Simulation summary

## cubic intermetallic VAl28 in I-43m
DFT-r2SCAN results
remark: metallic, and in good metals electrons carry most of the heat
bulk over shear modulus: 4.01
longitudinal sound speed: 6.37 km/s
transverse sound speed: 2.76 km/s
mean sound speed: 3.11 km/s
Debye temperature: 366 K
minimum lattice thermal conductivity: 1.0 W/(m K)

## tetragonal intermetallic Sr2MgRh4Ga3 in P-4m2
DFT-r2SCAN results
remark: metallic, and in good metals electrons carry most of the heat
bulk over shear modulus: 2.66
longitudinal sound speed: 4.54 km/s
transverse sound speed: 2.27 km/s
mean sound speed: 2.55 km/s
Debye temperature: 283 K
minimum lattice thermal conductivity: 0.70 W/(m K)

## orthorhombic ScVO4 (scandium orthovanadate) in Cmcm
DFT-r2SCAN results
bulk over shear modulus: 1.82
longitudinal sound speed: 6.83 km/s
transverse sound speed: 3.85 km/s
mean sound speed: 4.28 km/s
Debye temperature: 542 K
minimum lattice thermal conductivity: 1.5 W/(m K)

## tetragonal YCuSi (yttrium copper silicide) in I4_1md
DFT-r2SCAN results
remark: metallic, and in good metals electrons carry most of the heat
bulk over shear modulus: 1.82
longitudinal sound speed: 5.82 km/s
transverse sound speed: 3.28 km/s
mean sound speed: 3.64 km/s
Debye temperature: 408 K
minimum lattice thermal conductivity: 0.98 W/(m K)

## triclinic C8H10BrNO in P-1
r²SCAN+rVV10 results
bulk over shear modulus: 2.36
longitudinal sound speed: 3.87 km/s
transverse sound speed: 2.02 km/s
mean sound speed: 2.25 km/s
Debye temperature: 318 K
minimum lattice thermal conductivity: 0.98 W/(m K)

## orthorhombic intermetallic Sr3Pd2Ga9 in Immm
DFT-r2SCAN results
remark: metallic, and in good metals electrons carry most of the heat
bulk over shear modulus: 1.38
longitudinal sound speed: 4.12 km/s
transverse sound speed: 2.50 km/s
mean sound speed: 2.77 km/s
Debye temperature: 303 K
minimum lattice thermal conductivity: 0.69 W/(m K)

## orthorhombic intermetallic Sr3LaIn2 in Pmc2_1
DFT-r2SCAN results
remark: metallic, and in good metals electrons carry most of the heat
bulk over shear modulus: 1.97
longitudinal sound speed: 3.01 km/s
transverse sound speed: 1.66 km/s
mean sound speed: 1.85 km/s
Debye temperature: 165 K
minimum lattice thermal conductivity: 0.32 W/(m K)

## Sr2ZnGa4Ge3 in P-4m2
DFT-r2SCAN results
remark: metallic, and in good metals electrons carry most of the heat
bulk over shear modulus: 2.31
longitudinal sound speed: 3.99 km/s
transverse sound speed: 2.09 km/s
mean sound speed: 2.34 km/s
Debye temperature: 251 K
minimum lattice thermal conductivity: 0.59 W/(m K)